First-principles data

tetragonal SrRu2GeP in I4mm, tetragonal, neutral Ge_i, supercell of 25 atoms; r2SCAN meta-GGA; maximum change in position of a host atom: 0.672 Å
monoclinic CaGeO3 (calcium metagermanate) in C2/c, monoclinic, neutral Ca_i, supercell of 40 atoms; HSE06 hybrid DFT; maximum change in position of a host atom: 1.631 Å
Ge7S3SeTe3 in P1, neutral S interstitial, 70-atom cell; DFT (PBEsol); maximum change in position of a host atom: 1.002 Å
Sc6PtBi2 in P31m, neutral Bi interstitial, 27-atom cell; r2SCAN meta-GGA; maximum change in position of a host atom: 1.397 Å
trigonal Hf6FeGe2 in P31m, trigonal, neutral N_i, supercell of 27 atoms; r2SCAN meta-GGA; maximum change in position of a host atom: 0.719 Å
MnC6N6H8O2 in C2/m, neutral O vacancy, 46-atom cell; r²SCAN+rVV10; maximum change in position of a host atom: 0.816 Å
monoclinic ordered ZnS0.75Te0.25 in Cm, monoclinic, neutral O_i, supercell of 32 atoms; HSE06 hybrid DFT; maximum change in position of a host atom: 0.545 Å
LiRuF6 in P312, neutral F interstitial, 24-atom cell; r2SCAN meta-GGA; maximum change in position of a host atom: 0.854 Å